{"formula": "1:2 ordered perovskite barium magnesium tantalate", "case": "at the r²SCAN equilibrium geometry", "xc": "CAM-B3LYP", "computed Eg [eV]": 8.07}
{"formula": "strontium metatantalate", "sg": "Pnma, No. 62", "xc": "HSE06, corrected for spin-orbit coupling", "computed Eg [eV]": 4.81, "expt.": "band gap = 4.4 eV (orthorhombic)"}
{"formula": "SmBiW2O9", "sg": "Pnma, No. 62", "xc": "r2SCAN0", "remark": "4f levels left out", "computed Eg [eV]": 5.47}
{"formula": "chromium tetraphosphide", "sg": "C2/c, No. 15", "xc": "BLYP", "computed Eg [eV]": 0.00}